Calculations on Mo diffusion along the coincidence interface of Ru(0001) with β-Si3N4(0001) (matched at 25:3 surface cells, rotated by 30°, Si3N4 strained by 2.6% and 2.6%) with r2SCAN (remark: this method missed its lab check; an idealized interface) yield a Q = E$_{f}$ + E$_{m}$ along [2$\bar{1}$$\bar{1}$0] (E$_{f}$ = 0 if no defect must form) of 3.71 eV, a Q = E$_{f}$ + E$_{m}$ along [01$\bar{1}$0] (E$_{f}$ = 0 if no defect must form) of 3.71 eV, an activation energy in the easiest direction minus the bulk value of -1.55 eV and an activation energy in the easiest direction minus the bulk value, plus the segregation energy of -2.09 eV.

With rev-vdW-DF2, we obtain for the reaction Al(C2H5)2Cl* → Al(C2H5)Cl* + C2H5* on Al-terminated NiAl(100) a stretched Al-C bond length in the TS geometry (bond breaking) of 2.41 Å, a ν$_{imag}$ of the transition state (magnitude, slab frozen) of 105 cm-1, a net Bader charge on the adsorbate in the activated complex of -1.16 e and a zero-point energy correction to the forward activation energy of -0.02 eV.

Calculations on a surface Co atom (bonded to 9 Co, and to O of the adsorbate; 0.1 Å above the adsorbate-free surface's top heavy atom; one of 3 alike) beside intact adsorbed CF3COOH on bare Co(0001) (coverage 1.19 per nm²) with RPBE ΔSCF on r2SCAN+rVV10 geometries (remark: its lab check passed, but had no case like this; its calibration, in a metal, may not carry over; about the mean of a spin-split line) yield a Co 2p3/2 binding energy (referenced to the Fermi level, calibrated to one measured line) of 778.08 eV.

With r2SCAN+rVV10, we obtain for a free-standing Hf$_{0.5}$Zr$_{0.5}$O$_{2}$ slab (parent phase: polar orthorhombic Pca21, orientation: (011), cation layers: 8) (bare faces, alternately stacked Hf and Zr planes, polar direction parallel to c) (remark: not checked against measurements; it may have no barrier to the lower form; only metastable) an avg. bond length (cation layer no. 1 from the +P surface) of 2.075 Å, an avg. bond length (cation layer no. 2 from the +P surface) of 2.142 Å, an avg. bond length (cation layer no. 3 from the +P surface) of 2.118 Å, an avg. bond length (cation layer no. 4 from the +P surface) of 2.115 Å, an avg. bond length (cation layer no. 5 from the +P surface) of 2.120 Å and an avg. bond length (cation layer no. 6 from the +P surface) of 2.131 Å.

With HISS, we obtain for the vacancy–N complex (V$_{\mathrm{In}}$–N$_{\mathrm{O}}$) in cubic indium sesquioxide (In sublattice position coordinated by 6 O atoms, mean separation 2.19 Å, total spin magnetization 0 μB (charge state +2), 1 μB (charge state +1)) (remark: it has rearranged away from the named sites; one charge is never the lowest (negative U); from an extrapolated curve; such values missed their lab check) a structural relaxation energy of the q = +1 state from the atomic positions of the q = +2 state of 1.67 eV and a dimensionless Huang–Rhys coupling constant S for the defect relaxing in charge state +1 from its charge +2 geometry of 40.

Calculations on the band of the O-H stretch of weakly hydrogen-bonded OH bonded to Si (the lower in wavenumber of 2 such; 2 modes per cell) at the reacting site before the step O-SiMe3* + Sn(NMe2)4 → O-Sn(NMe2)3* + SiMe3(NMe2) (earlier: SiMe3(NMe2) binds at O-H and loses NMe2 as HNMe2) on (101)-oriented alpha-cristobalite SiO$_{2}$ with 4.9 Q3 Si-OH surface sites per nm² (slab model with a cell area of 1.6 nm²) with PBEsol (remark: not checked against measurements; rough, from few k-points) yield an integrated IR absorption intensity per cell, summed over both in-plane polarisations of 1000 km/mol.

Calculations on substitutional Pd at a top-layer Al site of the Al-terminated Al$_{3}$Ta(110) surface with rev-vdW-DF2 (remark: this method missed its lab check on pure metals) yield a ΔE$_{sub}$ (Pd from Pd(s), Al to Al(s)) of -0.30 eV and a seg. energy (ref. like site at depth 5.3 Å, negative favors this site) of 0.00 eV.

Calculations on an O atom (bonded to 3 In and 1 Zn; 2.86 Å from the defect) at interstitial H (charge +1; as a hydroxyl; nearest metals Zn at 2.3 Å, Zn at 2.4 Å, Zn at 2.5 Å, In at 2.6 Å and Zn at 2.7 Å) in a-InZnO (In:Zn = 1:2) with r2SCAN (remark: such values missed their lab check; a learned potential made the glass; includes a lasting rearrangement of the glass) yield a C_Q (e²qQ/h) of ¹⁷O of -2.59 MHz and an asymmetry parameter of the nuclear quadrupole interaction of 0.46.

With ωB97X-D3(BJ), we obtain for gaseous MgCp(iPr)⁻ (doublet, anion of: (cyclopentadienyl)(isopropyl)magnesium) (remark: the ion is at best metastable) a length of the shortest bond between central Mg and ligand C of 2.163 Å, a maximum Mg–C distance (central atom to ligand) of 2.493 Å and a C–Mg–Ct angle (Ct = cyclopentadienyl centroid) of 124 deg.

With r2SCAN + one-dimensional multiphonon theory with HSE06 coupling, we obtain for Co on Y's site in cubic Y2O3 (Ia-3) (on the Y site with 6 O neighbours at a mean 2.28 Å, net spin 3 μB at charge -1 and 2 μB at charge -2, in a metastable form at charge -1) (remark: a real capture probably passes through an excited state; one vibration describes it poorly; the carrier changes its orbital on the way; from an extrapolated curve; such values missed their lab check badly, and real capture can be far faster) an electron capture cross section by direct multiphonon emission at 300 K for the defect in charge state -1 of 1e-18 cm².

With RPBE on r2SCAN geometries, we obtain for Os diffusing by the vacancy mechanism in cubic HfN (hafnium mononitride) (Fm$\bar{3}$m) (Hf-site substitutional–vacancy pair, vacancy also on the Hf site) (remark: the same calculation in r2SCAN missed its lab check) a Q at fixed vacancy concentration of 2.37 eV.

Calculations on ruthenium cluster (2 atoms) on α-phase Al$_{2}$O$_{3}$(0001) (fluorinated, 15.3 μ-F per nm²) (putative global minimum, unreacted with the surface) with PBEsol (remark: the same calculation in r2SCAN+rVV10 missed its lab check) yield an island binding energy per atom with respect to well-separated adatoms (> 0 if bound) of 2.24 eV, an energy required to detach a single atom from the cluster onto the bare surface as an isolated adatom of 4.48 eV, an E$_{form}$ per atom (vs. bulk metal) of 5.51 eV and an energy released per atom on forming the adsorbed cluster from free gas-phase atoms (positive if exothermic) of 2.26 eV.